Q: What does r²SCAN with HSE06 band edges + a hydrogenic model with r²SCAN's band mass give for a Nb-on-Ti substitution in cubic perovskite strontium titanium trioxide (best-case growth conditions for incorporation, μ_Nb = 0 eV and μ_Ti = -1.53 eV with the elemental standard states as zero) (remark: not checked against measurements)?
A: The formation energy with Fermi level at valence band top (charge 0) is 0.13 eV.

Q: What does r²SCAN with HSE06 band edges give for interstitial Cr in anatase TiO2 (I41/amd) (in the growth that favours it most, with chemical potentials relative to the elements of -0.15 eV for Cr) (remark: a lower state may be missing; not checked against measurements)?
A: The formation energy with Fermi level at valence band top (charge +4) is -11.98 eV, the formation energy with Fermi level at valence band top (charge +3) is -9.49 eV, the formation energy with Fermi level at valence band top (charge +2) is -6.27 eV and the formation energy with Fermi level in mid gap is -4.71 eV.

Task: estimate the r²SCAN with HSE06 band edges result for a W interstitial defect in YAG (yttrium aluminium garnet) (best-case growth conditions for incorporation, μ_W = 0 eV with the elemental standard state as zero) (remark: a lower state may be missing; not checked against measurements).
Answer: formation energy with Fermi level at valence band top (charge +2) 1.52 eV, formation energy with Fermi level at valence band top (charge +1) 6.22 eV and formation energy with Fermi level at valence band top (charge 0) 11.05 eV

Task: estimate the HSE result for a Cr interstitial defect in cubic zinc telluride (using elemental reference phases for the atomic chemical potentials) (remark: a lower state may be missing; the guest may have taken a host atom's site; a hybrid suits this metal reservoir poorly; not checked against measurements).
Answer: formation energy with Fermi level at valence band top (charge 0) 2.06 eV

Task: estimate the HSE result for a Co interstitial defect in alpha-aluminium trifluoride (using elemental reference phases for the atomic chemical potentials) (remark: a lower state may be missing; the guest may have taken a host atom's site; a hybrid suits this metal reservoir poorly; not checked against measurements).
Answer: formation energy with Fermi level at valence band top (charge +3) -8.94 eV

Q: What does r²SCAN with HSE06 band edges give for a Mn interstitial defect in rock-salt magnesium monoxide (best-case growth conditions for incorporation, μ_Mn = 0 eV with the elemental standard state as zero) (remark: a lower state may be missing; an unsure finite-size correction; not checked against measurements)?
A: The formation energy with Fermi level at valence band top (charge +3) is -0.34 eV.

Q: What does r²SCAN with HSE06 band edges give for a Pt interstitial defect in wurtzite zinc monoxide (best-case growth conditions for incorporation, μ_Pt = 0 eV with the elemental standard state as zero) (remark: a lower state may be missing; an unsure finite-size correction; not checked against measurements)?
A: The formation energy with Fermi level at valence band top (charge +4) is 1.01 eV and the formation energy with Fermi level at valence band top (charge +3) is 1.61 eV.

Q: What does r²SCAN with HSE06 band edges give for a Pd interstitial defect in cubic yttrium sesquioxide (best-case growth conditions for incorporation, μ_Pd = 0 eV with the elemental standard state as zero) (remark: a lower state may be missing; not checked against measurements)?
A: The formation energy with Fermi level at valence band top (charge +2) is -1.31 eV, the formation energy with Fermi level at valence band top (charge +1) is 0.83 eV, the formation energy with Fermi level at valence band top (charge 0) is 3.71 eV, the formation energy with Fermi level at valence band top (charge -1) is 8.86 eV, the formation energy with Fermi level at valence band top (charge -2) is 13.25 eV and the formation energy with Fermi level at valence band top (charge -3) is 18.82 eV.

Q: What does r²SCAN with HSE06 band edges give for an As-on-Zr substitution in ordered Hf<sub>0.5</sub>Zr<sub>0.5</sub>O<sub>2</sub> (P-1) (chemically ordered alloy, growth conditions giving the lowest formation energy, Δμ(As) = -0.76 eV, Δμ(Zr) = -8.04 eV with respect to elemental As and Zr) (remark: not checked against measurements)?
A: The formation energy with Fermi level at valence band top (charge +1) is -0.76 eV, the formation energy with Fermi level at valence band top (charge 0) is 1.81 eV, the formation energy with Fermi level at valence band top (charge -1) is 3.68 eV and the formation energy with Fermi level in mid gap is 0.99 eV.

Q: What does r²SCAN+rVV10 with HSE06 band edges give for a P interstitial defect in zinc-blende aluminium antimonide (best-case growth conditions for incorporation, μ_P = -0.98 eV with the elemental standard state as zero) (remark: a lower state may be missing; not checked against measurements)?
A: The formation energy with Fermi level at valence band top (charge +1) is 2.85 eV, the formation energy with Fermi level at valence band top (charge 0) is 3.51 eV, the formation energy with Fermi level at valence band top (charge -1) is 4.25 eV, the formation energy with Fermi level at valence band top (charge -2) is 6.72 eV, the formation energy with Fermi level at valence band top (charge -3) is 8.63 eV and the formation energy with Fermi level in mid gap is 3.37 eV.

Q: What does r²SCAN with HSE06 band edges give for a Zn interstitial defect in CuAu-ordered Ga<sub>0.5</sub>Al<sub>0.5</sub>As (P-4m2) (atomically ordered alloy, growth limit most favourable to defect formation, zinc chemical potential of 0 eV measured from the element) (remark: a lower state may be missing; not checked against measurements)?
A: The formation energy with Fermi level at valence band top (charge +2) is 0.48 eV, the formation energy with Fermi level at valence band top (charge +1) is 1.49 eV, the formation energy with Fermi level at valence band top (charge 0) is 2.69 eV and the formation energy with Fermi level in mid gap is 2.33 eV.

Task: estimate the r²SCAN with HSE06 band edges result for a Cu-on-Al substitution in YAl<sub>3</sub>N<sub>4</sub> (Cm) (ordered alloy, substitution at a 2a site surrounded by 4 nitrogen atoms on average 1.96 Å away, grown to best favour this substitution, with copper and aluminum chemical potentials of 0 and -2.23 eV referenced to the pure elements) (remark: the host itself is unstable; the chemical potentials are unsure; not checked against measurements).
Answer: formation energy with Fermi level at valence band top (charge +3) 0.96 eV, formation energy with Fermi level at valence band top (charge +2) 2.07 eV, formation energy with Fermi level at valence band top (charge 0) 3.20 eV, formation energy with Fermi level at valence band top (charge -1) 4.29 eV, formation energy with Fermi level at valence band top (charge -2) 6.59 eV and formation energy with Fermi level in mid gap 2.44 eV

Task: estimate the r²SCAN with HSE06 band edges result for a substitutional C atom in diamond-cubic germanium (best-case growth conditions for incorporation, μ_C = 0 eV and μ_Ge = 0 eV with the elemental standard states as zero) (remark: an unsure finite-size correction; not checked against measurements).
Answer: formation energy with Fermi level at valence band top (charge 0) 2.58 eV and formation energy with Fermi level in mid gap 2.58 eV

Task: estimate the r²SCAN+rVV10 with HSE06 band edges + a polaron self-interaction correction result for an Er-on-B substitution in h-boron nitride (P6<sub>3</sub>/mmc) (growth conditions Δμ_Er = 0 eV and Δμ_B = 0 eV, measured from the elemental solids or gases) (remark: not converged with the cell's size; the guest's 4f shell is frozen; not checked against measurements).
Answer: formation energy with Fermi level at valence band top (charge +1) 2.13 eV

Q: What does r²SCAN with HSE06 band edges give for a Ce-on-Ta substitution in B-ditantalum pentoxide (best-case growth conditions for incorporation, μ_Ce = -9.16 eV and μ_Ta = -8.07 eV with the elemental standard states as zero) (remark: not checked against measurements)?
A: The formation energy with Fermi level at valence band top (charge +1) is 2.35 eV, the formation energy with Fermi level at valence band top (charge -1) is 4.15 eV, the formation energy with Fermi level at valence band top (charge -2) is 8.01 eV and the formation energy with Fermi level in mid gap is 1.78 eV.

Q: What does r²SCAN+rVV10 with HSE06 band edges give for a B-on-Ge substitution in orthorhombic germanium(II) selenide (best-case growth conditions for incorporation, μ_B = -0.1 eV and μ_Ge = 0 eV with the elemental standard states as zero) (remark: not checked against measurements)?
A: The formation energy with Fermi level at valence band top (charge +1) is 0.95 eV, the formation energy with Fermi level at valence band top (charge 0) is 1.96 eV, the formation energy with Fermi level at valence band top (charge -1) is 2.81 eV and the formation energy with Fermi level in mid gap is 1.63 eV.

Q: What does r²SCAN with HSE06 band edges give for a N-on-O substitution in magnesium aluminium oxide spinel (Fd-3m) (best-case growth conditions for incorporation, μ_N = -1.03 eV and μ_O = -4.13 eV with the elemental standard states as zero) (remark: not checked against measurements)?
A: The formation energy with Fermi level at valence band top (charge +2) is 0.30 eV, the formation energy with Fermi level at valence band top (charge +1) is 1.42 eV, the formation energy with Fermi level at valence band top (charge 0) is 3.06 eV, the formation energy with Fermi level at valence band top (charge -1) is 5.96 eV and the formation energy with Fermi level in mid gap is 2.37 eV.

Task: estimate the r²SCAN with HSE06 band edges result for a Zr-on-Ga substitution in ZnInGaO<sub>4</sub> (IGZO) (R3m) (best-case growth conditions for incorporation, μ_Zr = -5.1 eV and μ_Ga = -0.8 eV with the elemental standard states as zero) (remark: not checked against measurements).
Answer: formation energy with Fermi level at valence band top (charge +1) -1.85 eV and formation energy with Fermi level in mid gap -0.33 eV

Q: What does r²SCAN with HSE06 band edges give for a Na-on-Sn substitution in cassiterite (tin(IV) oxide) (best-case growth conditions for incorporation, μ_Na = -2.42 eV and μ_Sn = -3.41 eV with the elemental standard states as zero) (remark: an unsure finite-size correction; not checked against measurements)?
A: The formation energy with Fermi level at valence band top (charge -3) is 11.64 eV.

Task: estimate the r²SCAN+rVV10 with HSE06 band edges result for a Ni interstitial defect in wurtzite cadmium monosulfide (best-case growth conditions for incorporation, μ_Ni = 0 eV with the elemental standard state as zero) (remark: a lower state may be missing; not checked against measurements).
Answer: formation energy with Fermi level at valence band top (charge +2) -0.38 eV, formation energy with Fermi level at valence band top (charge +1) 0.05 eV, formation energy with Fermi level at valence band top (charge 0) 1.83 eV and formation energy with Fermi level in mid gap 1.16 eV

Q: What does r²SCAN with HSE06 band edges give for a W interstitial defect in B3 aluminium arsenide (best-case growth conditions for incorporation, μ_W = 0 eV with the elemental standard state as zero) (remark: a lower state may be missing; not checked against measurements)?
A: The formation energy with Fermi level at valence band top (charge +2) is 2.64 eV, the formation energy with Fermi level at valence band top (charge +1) is 3.22 eV, the formation energy with Fermi level at valence band top (charge 0) is 4.35 eV and the formation energy with Fermi level in mid gap is 4.27 eV.

Q: What does r²SCAN with HSE06 band edges + a polaron self-interaction correction give for Ba on Al's site in wurtzite AlN (P63mc) (in the growth that favours it most, with chemical potentials relative to the elements of -0.48 eV for Ba and -2.23 eV for Al) (remark: not converged with the cell's size; not checked against measurements)?
A: The formation energy with Fermi level at valence band top (charge 0) is 5.81 eV.

Task: estimate the r²SCAN+rVV10 with HSE06 band edges result for a Zr-on-As substitution in monoclinic diarsenic tritelluride (4i site, CN = 6 (Te), d<sub>avg</sub> = 2.87 Å, optimal growth limit for incorporation, with μ_Zr − μ_Zr(elemental) = -3.41 eV and μ_As − μ_As(elemental) = 0 eV) (remark: not converged with the cell's size; not checked against measurements).
Answer: formation energy with Fermi level at valence band top (charge -1) 1.81 eV

Task: estimate the r²SCAN with HSE06 band edges result for a B interstitial defect in ZB gallium monoarsenide (best-case growth conditions for incorporation, μ_B = -0.09 eV with the elemental standard state as zero) (remark: a lower state may be missing; not checked against measurements).
Answer: formation energy with Fermi level at valence band top (charge -3) 9.10 eV and formation energy with Fermi level in mid gap 4.15 eV